| Compound | Case | Theory | Remark | ΔH(298 K) relative to separated reactants [kJ mol⁻¹] |
|---|---|---|---|---|
| an intermediate of the gas-phase ligand exchange Pt(MeCp)(CH3)3 + AlH3 → PtH(CH3)3 + AlH2(MeCp) | singlet, with both the old and the new bonds | PBE0-D3(BJ)//ωB97X-D3(BJ) | not checked against measurements | -138.5 |
| reactant complex of the gas-phase oxidative addition Rh(C2H4)(acac) + Si2H6 → Rh(C2H4)(SiH3)2(acac) | singlet; acac: acetylacetonate | PBE0-D3(BJ)//ωB97X-D3(BJ) | not checked against measurements | -172.9 |
| intermediate of the gas-phase oxidative addition Mo(CH2CHCH2)Cp(CO) + H2 → MoH2(CH2CHCH2)Cp(CO) | spin singlet, original and newly formed bonds coexisting | PW6B95-D3(BJ)//ωB97X-D3(BJ) | not checked against measurements | -76.7 |
| entrance-channel complex of the gas-phase HfCl4 + Si(OH)(OSiH3)3 → Hf(OH)Cl3 + SiCl(OSiH3)3 reaction | singlet; second reactant: a molecular model of a lone silanol; surface modeled: silica | ωB97M-V//ωB97X-D3(BJ) | not checked against measurements | -92.0 |